| compound | space group | method | result | observed |
|---|---|---|---|---|
| Li3Rh2Sn3 | Pn-3m, cubic | r²SCAN | mass per unit volume 7.40 g/cm3; E_hull (compound itself excluded from the hull) 14 meV atom⁻¹; density of states at the Fermi level 0.32 per eV per atom | - |
| LiBaF3 (barium lithium fluoride) | Pm-3m, cubic | r²SCAN | mass per unit volume 5.29 g/cm3; E_hull (compound itself excluded from the hull) -18 meV atom⁻¹; cohesive energy 5.05 eV per atom | density 5.2 g/cm³ |
| Ga2SiO5 | Pnnm, orthorhombic | r²SCAN | mass per unit volume 4.42 g/cm3; E_hull (compound itself excluded from the hull) 19 meV atom⁻¹; cohesive energy 5.49 eV per atom | - |
| Er2CoAl3 | P63/mmc, hexagonal | r²SCAN | mass per unit volume 7.18 g/cm3; E_hull (compound itself excluded from the hull) -4 meV atom⁻¹; density of states at the Fermi level 0.47 per eV per atom | - |
| TiCo7 | Fm-3m, cubic | GGA-PBEsol | mass per unit volume 8.86 g/cm3; E_hull (compound itself excluded from the hull) 59 meV atom⁻¹; density of states at the Fermi level 1.28 per eV per atom | - |
| Sc2Mo | P4/nmm, tetragonal | r²SCAN | mass per unit volume 4.82 g/cm3; E_hull (compound itself excluded from the hull) 45 meV atom⁻¹; cohesive energy 4.52 eV per atom; density of states at the Fermi level 0.76 per eV per atom | - |
| Ni4Ta2O9 | P-3c1, trigonal | r²SCAN | mass per unit volume 7.83 g/cm3; E_hull (compound itself excluded from the hull) 19 meV atom⁻¹; cohesive energy 6.07 eV per atom | - |
| NiCrTiS4 | Cm, monoclinic | r²SCAN | mass per unit volume 4.18 g/cm3; E_hull (compound itself excluded from the hull) 29 meV atom⁻¹; cohesive energy 4.61 eV per atom; density of states at the Fermi level 0.16 per eV per atom | - |